compound, space group, method, energy of formation [eV/atom]
Ge1 Si1 Ti1, "C2/c, No. 15", DFT (PBE), -0.47